Compound & Symmetry & System & Theory & Remark & Result \\
\hline
tetragonal Mn3N2 & #139 & - & PBEsol+DMFT & not the ground state & max. long-lived d moment (PM state) 3.714 μB; max. instantaneous d moment 3.887 μB \\
orthorhombic Mn4NiPd & #38 & - & MACE-MPA-0 (machine-learned potential) & - & Voigt–Reuss–Hill shear modulus 57.15 GPa; isotropic Young's modulus in the Voigt–Reuss–Hill (VRH) scheme 142.0 GPa; Poisson's ratio (Voigt–Reuss–Hill average) 0.242; polycrystalline longitudinal sound velocity 4.396 km/s; polycrystalline shear wave velocity 2.564 km/s; θD^el 367.3 K \\
tetragonal As2LaNi & #129 & +1% biaxial strain in the (001) plane & HISS+SOC & - & atomic volume 20.5 Å³ per atom \\
rhombohedral Co2Fe2Pd3 & #160 & - & MACE-MPA-0 (machine-learned potential) & - & ΔHf 0.05 eV/atom \\
rhombohedral Co7Nb3PtTi & #160 & - & DFT (PBEsol) & - & ΔHf -0.27 eV/atom \\
tetragonal Ba2Ge2OY2 & #139 & - & WC & doubtful: it includes the strain energy of another functional's geometry & ΔHf -1.44 eV/atom \\
Bi2TaNbO8 & P2/c & - & LC-ωPBE & - & calculated Eg (direct) 9.575 eV \\
hexagonal BiCu6In2Sb & #187 & - & WC & - & calculated energy band gap 0.00 eV \\